First-principles data

[r²SCAN] triclinic Ni7CuZn4 in P-1: plasma frequency = 4.38 eV, rms Fermi velocity = 3.42 ×10⁵ m/s, resistivity times mean free path = 10.5 ×10⁻¹⁶ Ω m², lowest plasma frequency = 4.15 eV, highest plasma frequency = 4.58 eV, resistivity times mean free path along best axis = 9.58 ×10⁻¹⁶ Ω m²